Simulation summary

With optB88-vdW, we obtain for Ir7Al3 [No. 12] (+2% biaxial strain parallel to (010)) a computed E_g of 0.00 eV.
With PBEsol+SOC, we obtain for Be5Fe [No. 216] (FM) a D(E) averaged from about 0.4 eV below to about 0.4 eV above E_F of 0.554 states/eV per atom, a largest atomic spin magnetic moment of 1.281 Bohr magnetons and a maximum on-site orbital magnetic moment (absolute value) of 0.098 Bohr magnetons.
Calculations on V5RuSi2 [P-4m2] with hybrid DFT (HSE06) yield a computed E_g of 0.00 eV.
With DFT (r2SCAN), we obtain for Sc3Pd4Zn2 [C2/m] a Debye temperature Θ_D from the average sound velocity of 285.4 K.
Calculations on SbNiF6 [No. 148] (at a pressure of 3 GPa) with DFT (LDA) yield a volume per atom of 11.6 Å^3/atom.
With MACE-MPA-0 (machine-learned potential), we obtain for Cu5Zn4In [No. 123] (-1.6% axial strain in the [110] direction) a volume per atom of 13.8 Å^3/atom.
With DFT (r2SCAN), we obtain for Ti4WCu3 [P4/mmm] (-4.5% biaxial strain in the (100) plane, other dimensions held) a D(E) averaged from about 0.2 eV below to about 0.2 eV above E_F of 0.764 states/eV per atom, a spin polarization near the Fermi level of 1.12 %, a largest atomic spin magnetic moment of 0.704 Bohr magnetons, an E_strained − E_unstrained of 67.31 meV per atom and a mean in-plane stress (negative in compression) of -17.08 GPa.
Calculations on 1T-PtS2 with TASK yield an average electron effective mass of 0.35 m_0.
With r²SCAN+rVV10, we obtain for Nb2WVS8 [Cmmm] a magnetization M of 0.15 μB/atom.
Calculations on NiAg2CuO4 [No. 10] (+1% biaxial strain parallel to (001)) with MS0 yield a magnetization M of 0.34 μB/atom.
Calculations on PtSi2 [No. 58] (in the PtGe2 lattice) with DFT (r2SCAN) yield a D(E) averaged from about 0.2 eV below to about 0.2 eV above E_F of 0.356 states/eV per atom, a G_H of 62.59 GPa, a Young's modulus E in the Hill approximation of 153.0 GPa, a VRH Poisson's ratio of 0.222, a polycrystalline longitudinal elastic wave velocity v_l of 4.723 km/s and a shear sound speed (polycrystalline) of 2.822 km/s.
Calculations on Mg2Y3In [No. 164] with HSE12s yield a computed E_g of 0.00 eV.
Calculations on Ta5Pd2 [No. 139] with SCAN yield a D(E) averaged from about 0.2 eV below to about 0.2 eV above E_F of 0.803 states/eV per atom.
Calculations on AlO [No. 44] (in the GaO lattice) with hybrid DFT (HSE06) yield a computed min. direct gap of 3.679 eV, a G_H of 50.32 GPa, a Young's modulus E in the Hill approximation of 127.3 GPa, a VRH Poisson's ratio of 0.265, a polycrystalline longitudinal elastic wave velocity v_l of 8.277 km/s and a shear sound speed (polycrystalline) of 4.679 km/s.
With DD-RSH-CAM, we obtain for SrSbAsO6 [P312] (+4.5% shear strain between [1-100] and [0001]) a computed min. direct gap of 6.982 eV and a median optical transition energy of 13.93 eV.
Calculations on Au3Mg [I4/mmm] (+2% uniaxial strain along [001]) with hybrid DFT (HSE06) yield a computed E_g of 0.00 eV.